crystal & system & functional & ionization energy [eV] \\
\hline
WMoS4 & sheet, -2% uniaxial strain along a shortest lattice vector & AM05 & 5.71 \\
GeSe & sheet, -3% biaxial strain in its plane & PBE & 4.05 \\
GeBi2Te4 & sheet, biaxial strain ε∥ = +2% & r2SCAN & 5.49 \\
HfS2 & sheet & PBE & 6.40 \\